amorphous SiO2 with 4.1 OH per nm², band of the C-C stretch of CH3 bonded to C (mixed with the N-C stretch of CH2 bonded to C and N; rock of CH3 bonded to C; the lower in wavenumber of 2 such; one mode per cell) at the reacting site before the step O-H* + O-Hf(NEtMe)3* → (O)2Hf(NEtMe)2* + HNEtMe (earlier: Hf(NEtMe)4 binds at O-H and loses NEtMe as HNEtMe), 1.5 nm² cell / rev-vdW-DF2 (remark: not checked against measurements; one small patch, and a learned potential made the glass) / infrared band strength per cell for out-of-plane polarisation 35 km/mol
clean Si(001)-2×1, band of the Si-H stretch of SiH3 bonded to C (the higher in wavenumber of 2 such; one mode per cell) at the reacting site after the step SiH4(g) → SiH3* + H* (at the two atoms of one dimer (bare Si and bare C)), 2.4 nm² cell / PBEsol (remark: not checked against measurements; another conformer than in r2SCAN+rVV10; the product may have lower forms) / infrared band strength per cell for out-of-plane polarisation 17 km/mol
β-Si3N4(0001) with 6.0 NH2 and 6.0 NH per nm², band of the rock of NH2 bonded to Si (mixed with the wag of NH2 bonded to Hf and Si; the highest in wavenumber of 3 such; one mode per cell) at the reacting site after the step N-HfCl(NH2)2* + NH3 → N-Hf(NH2)3* + HCl (earlier: HfCl4 binds at N-H and loses Cl as HCl, then NH3 replaces the grafted group's Cl with NH2, releasing HCl (twice)), 1.5 nm² cell / r²SCAN+rVV10 (remark: not checked against measurements; the product may have lower forms) / infrared band strength per cell for out-of-plane polarisation 12 km/mol
amorphous InGaZnO4 surface carrying 6.9 × 10¹⁴ OH/cm², band of the Al-O stretch of O bonded to Al, In and Zn (mixed with the skeletal bend at Al bonded to Cl and three O; Zn-O stretch of O bonded to Al, In and Zn; the lower in wavenumber of 2 such; one mode per cell) at the reacting site after the step O-H* + O-AlCl2* → (O)2AlCl* + HCl (earlier: AlCl3 monomer binds at O-H and loses Cl as HCl), supercell cross-section 1.2 nm² / PBEsol (remark: not checked against measurements; one small patch, and a learned potential made the glass; other bonds also changed, which the equation doesn't show; the product may have lower forms; rough, from few k-points) / sum of the two in-plane components of the infrared intensity per cell 390 km/mol
surface-hydroxylated α-Al2O3(0001) with bridge-bonded OH at an areal density of 15.3 nm⁻², band of the rock of CH3 bonded to Si (mixed with the bend of OH bonded to two Al; the highest in wavenumber of 3 such; 2 modes per cell) at the reacting site before the step O-SiMe3* + Al2Me6 → O-Al2Me5* + SiMe4 (earlier: SiMe3(NMe2) binds at O-H and loses NMe2 as HNMe2), supercell cross-section 1.4 nm² / rev-vdW-DF2 (remark: not checked against measurements) / infrared band strength per cell for out-of-plane polarisation 31 km/mol
Ge(100)-(2×1):H with one H bonded to each Ge of every dimer, band of the rock of CH3 bonded to N (mixed with the rock of CH3 bonded to C; rock of CH2 bonded to C and N; the higher in wavenumber of 2 such; one mode per cell) at the reacting site after the step Ge-H* + Hf(NEtMe)4 → Ge-NEtMe* + HfH(NEtMe)3, supercell cross-section 1.3 nm² / rev-vdW-DF2 (remark: not checked against measurements; the product may have lower forms) / infrared band strength per cell for out-of-plane polarisation 0.0 km/mol
bare (-111) surface of monoclinic HfO2, band of the rock of CH3 bonded to N (mixed with the antisymmetric N-C stretch of CH3 bonded to N; the 3rd highest in wavenumber of 3 such; 5 modes per cell) at the reacting site after the step SiMe2(NMe2)2 → SiMe2(NMe2)* + NMe2*, supercell cross-section 1.3 nm² / rev-vdW-DF2 (remark: not checked against measurements; the product may have lower forms) / infrared band strength per cell for out-of-plane polarisation 2.3 km/mol